Simulation summary

crystal	space group	functional	result
tetragonal TlICl	I4/mmm	r2SCAN+rVV10	maximum zone-center phonon frequency (no LO–TO splitting) 188 1/cm; dominant Raman peak position (150–450 cm⁻¹ window) 167 1/cm; differential Raman cross-section per unit volume of the most intense peak between 150 and 450 cm⁻¹ 6656.0 10⁻⁹ per cm and steradian; total Raman scattering efficiency in the 150–450 cm⁻¹ range (excluding LO modes) 12782.1 10⁻⁹ per cm and steradian; integrated intensity of the strongest Raman peak between 150 and 450 cm⁻¹ relative to the total above 50 cm⁻¹ (LO modes excluded) 46 %
trigonal SnCl3	P312	r2SCAN+rVV10	maximum zone-center phonon frequency (no LO–TO splitting) 297 1/cm; dominant Raman peak position (150–450 cm⁻¹ window) 297 1/cm; differential Raman cross-section per unit volume of the most intense peak between 150 and 450 cm⁻¹ 6174.9 10⁻⁹ per cm and steradian; total Raman scattering efficiency in the 150–450 cm⁻¹ range (excluding LO modes) 8756.2 10⁻⁹ per cm and steradian; integrated intensity of the strongest Raman peak between 150 and 450 cm⁻¹ relative to the total above 50 cm⁻¹ (LO modes excluded) 53 %
orthorhombic TeBr2	Cmcm	r2SCAN+D4	maximum zone-center phonon frequency (no LO–TO splitting) 194 1/cm
IBr2Cl	P21/m	r2SCAN+rVV10	maximum zone-center phonon frequency (no LO–TO splitting) 246 1/cm; dominant Raman peak position (150–450 cm⁻¹ window) 202 1/cm; differential Raman cross-section per unit volume of the most intense peak between 150 and 450 cm⁻¹ 8780.0 10⁻⁹ per cm and steradian; total Raman scattering efficiency in the 150–450 cm⁻¹ range (excluding LO modes) 19355.2 10⁻⁹ per cm and steradian; integrated intensity of the strongest Raman peak between 150 and 450 cm⁻¹ relative to the whole spectrum 36 %
cotunnite-type SnCl2	-	r2SCAN+rVV10	maximum zone-center phonon frequency (no LO–TO splitting) 254 1/cm; dominant Raman peak position (150–450 cm⁻¹ window) 202 1/cm; differential Raman cross-section per unit volume of the most intense peak between 150 and 450 cm⁻¹ 634.4 10⁻⁹ per cm and steradian; total Raman scattering efficiency in the 150–450 cm⁻¹ range (excluding LO modes) 1464.4 10⁻⁹ per cm and steradian; integrated intensity of the strongest Raman peak between 150 and 450 cm⁻¹ relative to the total above 50 cm⁻¹ (LO modes excluded) 27 %